DFT results

crystal, symmetry, system, method, resistivity from phonons at 300 K (in the basal plane) [μΩ cm], resistivity from phonons at 300 K (along c) [μΩ cm], electron-phonon coupling constant λ, electrons' mean free path at 300 K [nm]
Au1 Ru2 Y3, P4/mmm, -, PBEsol, 13.89, 7.774, 0.192, 15.46
LuPd2Ga2, I4/mmm, on the lattice of LuPd2Si2, PBEsol, 27.00, 19.83, 0.517, 5.527
Mo2 Ru1 Ti1, I4/mmm, on the lattice of TiTa2Ru, PBEsol, 31.04, 48.65, 0.507, 5.627
D022 Pd3In, -, -, r2SCAN, 4.852, 3.643, 0.133, 26.67